First-principles data

* BN (boron nitride) (F-43m), Mg_B, charge 0, spin 1/2, about C3v symmetry, nucleus: B with 4 N at 1.53 to 1.57 Å, 1.53 Å from the atom with the most spin, mean of 3 alike: HSE e²qQ/h for ¹¹B 0.41 MHz, quadrupolar asymmetry parameter ηQ 0.29, Voronoi spin population of the atom -0.005 electrons, l = 0 projected spin population in the atom's PAW sphere -0.004 electrons, p-orbital spin population in the atom's PAW sphere -0.008 electrons